According to RPBE//rev-vdW-DF2, the surface reaction cyclo[CCH2CH(O)CHCHCH](ads) → cyclo[CCHCH(O)CHCHCH](ads) + H(ads) on Mo(110) (remark: not checked against measurements) has a reaction energy (each species adsorbed separately) of -0.27 eV.
At the ωB97M-V/SMD//B3LYP-D4 level, the aqueous cleavage of the Ge-Si bond of Ge(SiH3)(OH)2-SiH3 (a cluster model of SiGe) by OH⁻ with N(CH3)4⁺ (3 further explicit waters, etchant at 1 mol/L, its parts already together, associative path) (remark: this method missed its lab check; ωB97M-V's barriers for Ge and SiGe are far above those from measured etch rates) shows a gas-phase electronic part of the Gibbs energy barrier at 25 °C of 63.6 kJ/mol, a continuum solvation part of the Gibbs energy barrier at 25 °C of 12.5 kJ/mol, a zero-point part of the Gibbs energy barrier at 25 °C of -12.5 kJ/mol, a thermal enthalpy part of the Gibbs energy barrier at 25 °C of -3.9 kJ/mol and an entropic (-TΔS) part of the Gibbs energy barrier at 25 °C of 8.4 kJ/mol.
According to PBEsol on r2SCAN+rVV10 geometries, rocksalt MgO with 2 Mg replaced by Be in a supercell of 16 formula units ((001) epilayer with -1% biaxial strain, single SQS realization, P1 symmetry, pseudocubic lattice constants a ≤ b) (remark: not checked against measurements) has a mean Born effective charge of Be along a of 1.96 e, a mean Born effective charge of Be along b of 2.02 e, a mean Born effective charge of Be along c of 1.93 e, a mean Born effective charge of Mg along a of 1.96 e, a mean Born effective charge of Mg along b of 1.96 e and a mean Born effective charge of Mg along c of 1.97 e.
According to DFT-HSE06, a Li interstitial defect (Li_i) in Ge-I (in the q = +1 charge state) has a distance from Li to Ge (the 4 nearest Ge) of 2.54 Å, a stretching force constant between Li and Ge (the 4 nearest Ge) of 2.1 eV/Å², a distance from Li to Ge (the 5th to 10th nearest Ge) of 2.86 Å and a stretching force constant between Li and Ge (the 5th to 10th nearest Ge) of 0.8 eV/Å².
According to CCSD(T)//PBE0-D3(BJ), the gas-phase reaction ZnMe(NEt2) → ZnHMe + EtN=CHMe (remark: not checked against measurements) has an activation enthalpy at 298 K (one step) of 166.7 kJ/mol.
At the r2SCAN ΔSCF on r2SCAN+rVV10 geometries level, a C atom (in C4H12NSi; bonded to 3 H and C; one of 3 alike) of the adsorbed product of the step O-H* + SiH2(NHtBu)2 → O-SiH2(NHtBu)* + tBuNH2 on α-cristobalite SiO2(101) surface with 4.9 single silanol groups per nm² (surface concentration Γ = 0.61 nm⁻²) (remark: not checked against measurements; the product may have lower forms) shows a core-level C 1s binding-energy shift (relative to C bonded to 3 H and C in gaseous SiH2(NHtBu)2) of 0.12 eV, an initial-state part of the C 1s shift (relative to C bonded to 3 H and C in gaseous SiH2(NHtBu)2) of 0.56 eV and a final-state (screening) part of the C 1s shift (relative to C bonded to 3 H and C in gaseous SiH2(NHtBu)2) of -0.44 eV.
At the HSE06 on r2SCAN geometries level, an In atom (neighbours O at 2.14, 2.14, 2.18, 2.23, 2.34 and 2.35 Å; nearest metal In at 3.13 Å; 4.42 Å from the defect) at an O vacancy (charge +1; the missing O was bonded to 3 In; nearest metals In at 2.0 Å, In at 2.0 Å, In at 2.2 Å, Ga at 3.5 Å and Zn at 3.7 Å) in amorphous In-Ga-Zn-O (In:Ga:Zn = 3:1:2) (remark: not checked against measurements; a learned potential made the glass; this method's Ga and In couplings were 30 to 70% too small in two measured radicals; the isotropic part lacks core polarization; this form is never the stable one in HSE06) shows an isotropic ¹¹⁵In hyperfine coupling of 127 MHz, a principal ¹¹⁵In hyperfine value (smallest in size) of 124 MHz, a principal ¹¹⁵In hyperfine value (middle in size) of 124 MHz and a principal ¹¹⁵In hyperfine value (largest in size) of 134 MHz.
At the optB88-vdW//rev-vdW-DF2 level, the reaction AlF2* → AlF* + F* on Al-terminated RuAl(100) (remark: the same calculation in rev-vdW-DF2 missed its lab check) shows an activation barrier from the adsorbed reactant of 0.54 eV.